Calculations on B on N's site next to Mg on B's site in h-BN (space group P63/mmc) (at the measured lattice, charge +3, atom: Mg with 3 N at 2.11 to 2.19 Å and 4 B at 2.36 to 2.57 Å, part of the defect) with r²SCAN ΔSCF (remark: such values missed their lab check, which had only other elements; the frozen core may make Mg's shifts 10 to 20% too large) yield a Mg 2p core-level binding energy shift relative to substitutional Mg on the B site in charge state -1 of 7.16 eV, an initial-state Mg 2p binding-energy shift with respect to the Mg_B defect with charge -1 of 7.25 eV and a core-hole screening contribution to the Mg 2p binding-energy shift with respect to substitutional Mg_B with charge -1 of -0.09 eV.
Calculations on a gold-on-magnesium substitution in rock-salt MgO (charge +3, atom: Mg with 6 O at 2.03 to 2.17 Å, 3.1 Å from the defect) with PBEsol ΔSCF on r²SCAN geometries (remark: such values missed their lab check, which had only other elements; the frozen core may make Mg's shifts 10 to 20% too large) yield a ΔE$_{B}$(Mg 2p) relative to the perfect crystal of 1.15 eV.